Calculated properties

When KCoCl3 (P6_3/mmc) is calculated with HSE06, the calculated least direct gap is 4.32 eV.